DFT results

compound & space group & functional & N 2p orbital occupancy per atom & centre of gravity of the occupied N 2p states with respect to the Fermi energy [eV] \\
\hline
tetragonal Zr$_2$TiAuN & #123 & r2SCAN & 4.1 & -5.20 \\